Computed values

AuBa₂Ca [No. 123] / DFT (PBEsol) (remark: without LO-TO splitting) / highest zone-center phonon 110 cm-1
AsGe₂P₃Zn₂ [No. 5] / DFT (PBEsol) / bulk modulus 79 GPa
C₂Hf₃P [No. 164] / HSE12s+SOC / volume 14 Å³/atom
cubic CdSe [No. 216] / r2SCAN meta-GGA / calculated band gap 1.0 eV [measured: band gap 1.7 eV (sphalerite, 300 K, direct)]
BFe [No. 187], (112̄0)-plane biaxial strain: +0.75% / DFT-LDA (remark: without LO-TO splitting) / highest zone-center phonon 647 cm-1
GaLiSe₂ [No. 115], fixed LiGaS₂ cell / r2SCAN meta-GGA / mean distance to the nearest neighbour 2.340 Å / mean distance from the Se site to its 4 nearest neighbours 2.343 Å
tetragonal BaO₃Pb [No. 140], ε_biax = +2% in the (100) plane, all other strains zero / MACE-MPA-0 (machine-learned potential) / lowest optical phonon at the zone centre (negative if imaginary) -41.74 cm⁻¹
CdSn₂Te₄Zn [No. 12] / DFT-LDA / density of states within about 0.2 eV of the Fermi level 0.285 states/eV per atom
Ga3B2As5 [R3m] / TASK / calculated smallest direct gap 0.531 eV
L21 AlNi₂Zr / LAK / volume 15 Å³/atom
AuBa₂Cu₂ [No. 166] / HSE12 (remark: doubtful) / density of states within about 0.2 eV of the Fermi level 0.519 states/eV per atom
Ca₃Hf₂O₇ [No. 139] / HSE06 hybrid DFT / formation energy -3.2 eV/atom